Within r2SCAN, a-W<sub>0.74</sub>Pt<sub>0.19</sub>Al<sub>0.07</sub> (remark: a learned potential made the glass) is found to have a Young's modulus of 171.192 GPa.
Within r2SCAN, the 4H-SiC/Al<sub>0.8</sub>Er<sub>0.2</sub>O<sub>1.5</sub> interface (remark: a learned potential made the glass) is found to have an insulator density of 4.313 g/cm³ and an insulator's optical permittivity of 2.882.
Measurements on the interface of GaAs with ZnSnP2 find a valence band offset of 0.13 eV (GaAs's edge is the higher, staggered gaps) and a conduction band offset of 0.03 eV (in size, staggered gaps). Within r2SCAN+rVV10, a GaAs(100)/ZnSnP<sub>2</sub>(100) stack, fit 2 (remark: not checked against measurements) is found to have a valence offset (film less substrate) of 0.20 eV and a conduction offset (film less substrate) of -0.17 eV.
Ni<sub>Si</sub> in melt-quenched amorphous N-Si (42.9 at.% Si, balance N) (mean over sites) was studied in r2SCAN (remark: the same calculation in HSE06 failed its lab check in oxides; a learned potential made the glass), where its transition level above valence band (0/-1) equals 0.30 eV, its transition level above valence band (-1/-2) equals 1.39 eV and its transition level above valence band (-2/-3) equals 2.95 eV.
ordered Sc<sub>0.125</sub>Al<sub>0.875</sub>N (space group Cm) was studied in r2SCAN (remark: signs depend on the cell's orientation), where its Pockels coefficient (r53) equals 0.08 pm/V.
Within r2SCAN+U, SmVO3 (space group P21/c) is found to have an energy of formation of -3.3 eV/atom.
Within r2SCAN+rVV10, gold-197 Mössbauer spectra of AuBaCaTe<sub>3</sub> (space group Cmcm) is found to have a quadrupole splitting (Au) of -0.27 mm/s, a field gradient Vzz (Au) of -2.38 ×10²¹ V/m² and a field gradient's asymmetry (Au) of 0.59.
Si<sub>2</sub>N<sub>2</sub>O(100) deposited on SnWO<sub>4</sub>(010) was studied in r2SCAN+rVV10, where its work of separation equals 1.08 J/m² and its interface dipole equals -0.16 eV.
Within r2SCAN with spin–orbit coupling, V2CuGa (space group P4/mmm) is found to have a magnetic anisotropy energy of 0.018 meV per magnetic atom.
Within r2SCAN with HSE06 band edges, N<sub>O</sub> in β-BeO (in the growth that favours it most) is found to have a formation energy with Fermi level in mid gap of 1.04 eV.
Within r2SCAN+rVV10 with HSE06 band edges, Mn on Bi's site in BiInTe2 (space group R3m) (in the growth that favours it most) (remark: further charges may be stable; The perfect crystal gains by a distortion that a defect or a carrier set off in another calculation, so it is probably unstable at 0 K, and these numbers are for the undistorted form) is found to have a formation energy with Fermi level at valence band top (charge -1) of -0.03 eV.
The 197Au Mössbauer spectrum of BaCaAuN (space group Cmcm) was studied in r2SCAN, where its quadrupole splitting (Au) equals 1.24 mm/s, its field gradient Vzz (Au) equals 10.8 ×10²¹ V/m² and its field gradient's asymmetry (Au) equals 0.73.
Within r2SCAN, PdRhSb<sub>2</sub>Sr (space group P4/nmm) is found to have an elastic constant (C66) of 27.2 GPa.
Fm-3m VN(100) on Fm-3m CrN(100) was studied in r2SCAN+rVV10 (remark: this method failed a lab check: work of separation), where its work of separation equals 4.01 J/m².
Within r2SCAN with spin–orbit coupling, mobile holes (h⁺) in Ca<sub>2</sub>O<sub>3</sub>Sr (space group P-3m1) is found to have a highest power factor over relaxation time (300 K) of 22 ×10¹⁰ W/(m K² s).
Within r2SCAN, GaNb<sub>3</sub>O<sub>24</sub>P<sub>6</sub> (space group R3) (at 300 K) is found to have a four phonon percent of heat carrying phonons scattering of 16 and a tunnelling percent of conductivity of 38.
Within r2SCAN, In<sub>3</sub>Ni<sub>2</sub>Ti<sub>3</sub> (space group P-62m) is found to have a mean spins with what they induce (Ni) of 0.40 μB.
Within r2SCAN, IrCuGe4 (space group I4/mcm) is found to have a field gradient Vzz (Ir) of -0.72 ×10²¹ V/m², a field gradient's asymmetry (Ir) of 0.00, a quadrupole coupling size (Ir) of 14.2 MHz and a highest NQR line (Ir) of 7.11 MHz.
Ag<sub>3</sub>Au<sub>2</sub>Bi<sub>2</sub> (space group C2/m) was studied in r2SCAN, where its field gradient Vzz (Au) equals 6.13 ×10²¹ V/m², its field gradient's asymmetry (Au) equals 0.83, its quadrupole coupling size (Au) equals 81.1 MHz and its highest NQR line (Au) equals 45.0 MHz.
Within r2SCAN with spin–orbit coupling, VNi4Pt4 (space group I4/mmm) is found to have an orbital moments (spins along c, Ni) of 0.025 μB, an orbital moments (spins along c, Pt) of 0.039 μB, an orbital moments (spins along [110], Ni) of 0.004 μB and an orbital moments (spins along [110], Pt) of 0.054 μB.
Cu<sub>2</sub>CdSiTe<sub>4</sub>(001) deposited on Sr<sub>3</sub>P<sub>4</sub>(100) was studied in r2SCAN+rVV10, where its work of separation equals 0.43 J/m² and its interface dipole equals 0.70 eV.
Within r2SCAN, Ag<sub>2</sub>Ba<sub>5</sub>Sn (space group I4/mcm) is found to have a plasma frequency of 1.60 eV, a rms Fermi velocity of 2.39 ×10⁵ m/s, a resistivity times mean free path of 49.6 ×10⁻¹⁶ Ω m², a lowest plasma frequency of 1.37 eV, a highest plasma frequency of 1.70 eV and a resistivity times mean free path along best axis of 45.3 ×10⁻¹⁶ Ω m².
Ca3IrZn2 (space group Pnma) was studied in r2SCAN, where its field gradient Vzz (Ir) equals 12.5 ×10²¹ V/m², its field gradient's asymmetry (Ir) equals 0.50, its quadrupole coupling size (Ir) equals 247 MHz and its highest NQR line (Ir) equals 129 MHz.
Within r2SCAN+U shifted to the HSE06 gap, MoO<sub>3</sub>Sr (space group P-1) is found to have a refractive index at 589 nm of 2.31.